| Compound | Case | Method | Remark | Result |
|---|---|---|---|---|
| aqueous cleavage of the Si-Si bond of SiH3-SiH3 (a cluster model of silicon) by HF with HCl | microsolvated by 3 additional H2O, c(preassociated etchant) = 1 mol/L, direct path without an adduct | ωB97M-V/SMD//B3LYP-D4 | this method missed its lab check; the change with temperature is unreliable | Gibbs energy barrier at 80 °C (largest rise from the reactants or any minimum reached first) 121.6 kJ/mol; log10 of the Eyring rate per bond in s⁻¹ (80 °C, 1 mol/L of preassociated etchant) -5.1 |
| O-site N dopant in amorphous InGaZnO (In/Ga/Zn = 5/1/3) | O site with d(O–Zn) = 2.10 Å and d(O–In) = 2.10, 2.12, 2.33 Å in the defect-free cell, ε_F at CBM, μ = ½E(N2) and ½E(O2) | r²SCAN | a learned potential made the glass; not checked against measurements, and a related check on crystals missed; one site in one model | formation energy (charge +1) 5.90 eV; formation energy (charge -1) 4.33 eV |
| AlN(0001) slab in which three of every four top aluminum atoms carry NH2 and the fourth carries NH3 | bis(2,4-dimethylpentadienyl)ruthenium adsorbed, 1.00 nm² of surface per supercell | r2SCAN+rVV10 | the polar slab has an unscreened field | change in the cell's dipole moment on adsorption (positive if its positive end points outward) -0.04 e Å; zero-point correction to the adsorption energy 0.01 eV; harmonic entropy of adsorption (250 °C, 1 bar) -181 J/(mol K) |
| (OH + H)/Si(100)-(2×1) (one pair per dimer, all OH on one side of the row) | Si atom (in a molecule with no bond to the surface; bonded to N and 3 C) of intact adsorbed SiMe3(NMe2), adsorbate coverage of 0.85 per nm² | r2SCAN ΔSCF on r2SCAN+rVV10 geometries | its lab check passed, but had no case like this | core-level Si 2p3/2 binding energy (from the vacuum level of the adsorbate-free surface, calibrated to one measured line) 105.45 eV; core-level Si 2p3/2 binding-energy shift (relative to the substrate's own line) 1.88 eV; initial-state part of the Si 2p3/2 shift (relative to the substrate's own line) -0.08 eV; final-state (screening) part of the Si 2p3/2 shift (relative to the substrate's own line) 1.96 eV |
| thiophene adsorbed on bare Cu(111) | adsorbed as the whole molecule, 1.14 per square nanometre | vdW-DF2 | the same calculation in r2SCAN+rVV10 missed its lab check | adsorption energy (negative if bound) -0.44 eV |
| methyl-terminated amorphous SiO2 with residual OH (2.8 Si-CH3 and 1.4 OH per nm²), a model of SiOCH | reaction [C4H12NSi]* + Ru(dmbd)(CO)3 → [C4H12NSi]Ru(dmbd)(CO)2* + CO (Ru(dmbd)(CO)3 = tricarbonyl(2,3-dimethylbutadiene)ruthenium) at a full inhibitor layer of bis(dimethylamino)dimethylsilane (bound by SiMe2(NMe2)2 + H* → SiC4H12N* + C2H7N; 0.7 per nm²), lateral cell area 1.45 nm², under 10 Pa of gas | transition-state theory on ωB97M-V//r2SCAN+rVV10 | not checked against measurements; an unconfirmed saddle; one patch of a glass that a learned potential made; the slab may have a lower form; with estimated vibrations | Arrhenius activation energy of the reaction from the adsorbed state (250 °C) 1.81 eV; log10 of the rate constant of the reaction from the adsorbed state in s⁻¹ (250 °C) -5.5; log10 of the reverse rate constant in s⁻¹ (250 °C) 4.6; log10 of the reaction probability per collision (250 °C) -18.5 |
| the gas-phase insertion MoOF4 + SiCl2 → MoO(SiCl2F)F3 | - | PBE0-D3(BJ)//ωB97X-D3(BJ) | the same calculation in ωB97M-V missed its lab check on transition metals' reaction enthalpies | reaction enthalpy at 298 K -186.3 kJ/mol |
| dissociative ionization of gaseous TaBr by electron impact to give Ta + Br⁺ + 2 e⁻ | - | r2SCAN-D4//ωB97X-D3(BJ) | not checked against measurements; includes a large, rough spin-orbit shift; a ground state's spin is unsure; an atom's spin-orbit lowering may be too small | thermochemical threshold energy at 0 K 15.57 eV |
| thermal ALD of TiSi2 on Si-terminated C54-TiSi2(111) from Ti(CH3)2Cp2, then SiHCl3, then H2 | doses: 10 Pa for 2 s then 100 Pa for 10 s then 100 Pa for 10 s, with 5 s purges | a mean-field microkinetic model on optB88-vdW//rev-vdW-DF2 (worse than guessing on published processes) | this model missed its lab check; the model has no sink for the precursor's carbon, so any that stays limits growth; saturation is unsure, as dense layers rebuild the surface; etching, with solid TiC favoured; that may be false, as this functional puts deposition too far uphill | net Si growth per cycle (200 °C) -1.8 atoms/nm²; net Ti growth per cycle (200 °C) -0.92 atoms/nm² |
| the reaction CH2CH* + O* → CH2C* + OH* on Ru(0001) | - | RPBE//rev-vdW-DF2 | not checked against measurements | reaction energy (each species adsorbed separately) 0.18 eV |
| the reaction CHC* + O* → C2* + OH* on Rh(111) | - | r2SCAN+rVV10//rev-vdW-DF2 | the same calculation in rev-vdW-DF2 missed its lab check; the slab's lower magnetic state isn't used | activation barrier from the separately adsorbed reactants 1.77 eV |
| Mg at the coincidence interface of Cu(111) with Si-terminated 3C-SiC(111) | most stable site, one solute atom per 0.72 nm², matched at 13:9 surface cells, rotated by 13.9°, SiC strained by -1.4% and -1.4% | r²SCAN | an idealized interface, with no sites tried inside the SiC | shortest Mg-Cu distance from the solute 2.52 Å; shortest Mg-Si distance from the solute 2.71 Å; shortest Mg-C distance from the solute 2.72 Å; Bader charge of the Mg solute 1.60 e; Voronoi volume of the Mg solute 13.0 Å³ |